{"formula": "CuYB₄", "sg": "Cmmm, #65", "xc": "a learned potential, which relaxed it where DFT didn't", "MLFF-relaxed volume [Å3/atom]": 9.92, "ML-potential formation energy at its own relaxed geometry [eV atom⁻¹]": -0.387, "ΔE_hull from MLFF-only structural relaxation [meV atom⁻¹]": 145}
{"formula": "ReNaO₃", "sg": "R3̄c, #167", "xc": "a learned potential, which relaxed it where DFT didn't", "MLFF-relaxed volume [Å3/atom]": 11.12, "ML-potential formation energy at its own relaxed geometry [eV atom⁻¹]": -1.775, "ΔE_hull from MLFF-only structural relaxation [meV atom⁻¹]": 4}